First-principles data

[ωB97X-D3(BJ)] product complex of the gas-phase ligand exchange Ni(Me-amd)2 + SiH2Cl2 → Ni(Me-amd)Cl + SiH2ClN(C(CH3)(NCH3))(CH3), singlet; Me-amd: N,N'-dimethylacetamidinate (remark: spin-contaminated): S_rel (298 K, 1 bar, separated reactants as zero) = -215.6 J/(mol K), length of the additional N-Si bond between the two reactants = 2.03 Å, Mayer bond order (MBO) of the additional N–Si bond linking the reactants = 0.51, sum of Hirshfeld charges on the atoms of the first reactant = 0.46 e
[optB88-vdW//rev-vdW-DF2] the reaction Hf(NH3)CpCl2* → Hf(HCl)(NH2)CpCl* on Hf/N-terminated HfN(100) (remark: this method puts whole depositions too far uphill): energy change of the surface reaction, each species adsorbed on its own = 1.34 eV